Computed values

Q: What does PBE give for Ti<sub>10</sub>NiAl<sub>4</sub>Sb (I422, #97)?
A: The total magnetic moment per atom is 0.00 μB per atom.

Task: estimate the revPBE+D3(BJ) result for ordered In<sub>0.5</sub>Al<sub>0.5</sub>P (P-4m2, #115) (+0.5% uniaxial strain along [001]).
Answer: calculated direct gap E<sub>g</sub>,dir 1.865 eV
When In0.5Al0.5P (alloy, F-43m) is measured, the smallest direct gap is 2.61 eV (film, 6e+17 carriers per cm³, p-type cladding layer in laser structure, photoreflectance).

Task: estimate the PBEsol result for TiOsTe (F-43m).
Answer: ν<sub>H</sub> 0.334, polycrystalline longitudinal sound velocity 4.954 km/s, transverse sound velocity v<sub>t</sub> of the polycrystalline aggregate 2.471 km/s and θ<sub>D</sub>^el 310.1 K

Q: What does BLYP give for hcp Au (P6<sub>3</sub>/mmc, #194) (remark: doubtful)?
A: The electronic density of states near the Fermi level (within about 0.2 eV) is 0.296 states/eV per atom.

Task: estimate the LDA result for ZrZn3 (Pm-3m) (on the lattice of TiZn3).
Answer: compression modulus 199 GPa

Task: estimate the PET-MAD-S 1.6 (machine-learned potential) result for Hf<sub>4</sub>CN<sub>3</sub> (Pm-3m, #221) (-0.5% biaxial strain in the (001) plane).
Answer: average volume per atom 11.8 Å^3/atom

Task: estimate the PET-OMat-S (machine-learned potential) result for HgP2 (P43212) (remark: without LO-TO splitting).
Answer: maximum zone-center phonon frequency (no LO-TO splitting) 450 1/cm

Task: estimate the SevenNet-0 (machine-learned potential) result for Pb<sub>2</sub>Pd<sub>3</sub>Ge (R-3m, #166) (remark: without LO-TO splitting).
Answer: maximum zone-center phonon frequency (no LO-TO splitting) 174 1/cm